monoclinic CaCu2Si in P21/c | r²SCAN, at 300 K with vibrations | equilibrium volume at 300 K (r2SCAN + phonons): 16.83 Å^3/atom
LuMnSi in Pnma | r2SCAN meta-GGA | ρ_calc: 8.00 g/cc | energy relative to the most stable decomposition products: -31 meV atom⁻¹ | cohesion energy: 4.73 eV/atom | total density of states (TDOS) at EF: 0.69 per eV per atom
orthorhombic Ti7Ge3O20 in Cmmm | r2SCAN meta-GGA | theoretical band gap: 1.83 eV
orthorhombic Sr2CaAs2 in Ibam | r²SCAN+rVV10 | bulk modulus: 39 GPa